Simulation summary

r2SCAN molecular dynamics predicts that the recoil ejection of AlF from the surface of fluorinated α-Al2O3(1-102), with 8.2 terminal F and 8.2 bridging F per nm² (kick along the outward normal to the group AlF as a whole with ligands that it shared with its neighbours, which has 5 Al-O and 2 F-Al bonds to the surface and whose Al lies 3.19 Å below the highest atom, 1.22 nm² cell at 0 K, one trajectory after a recoil of 21.16 eV) has a sum of the sphere-projected local magnetic moments on the AlF at 59.94 fs of 0.00 μ_B, a sum of the sphere-projected local magnetic moments on the AlF at 72.04 fs of 0.00 μ_B, a sum of the sphere-projected local magnetic moments on the AlF at 87.09 fs of 0.00 μ_B, a sum of the sphere-projected local magnetic moments on the AlF at 105.87 fs of 0.00 μ_B, a sum of the sphere-projected local magnetic moments on the AlF at 122.83 fs of 0.00 μ_B and a sum of the sphere-projected local magnetic moments on the AlF at 140.15 fs of 0.00 μ_B.